DFT results

## amorphous SiO₂/HfO₂ with a mixed-oxide dipole layer (50% Ba, 50% Na)
r2SCAN results
remark: a learned potential made the glass
increase in stack thickness: 2.29 Å
energy per cation relative to the crystalline oxide: -1.40 eV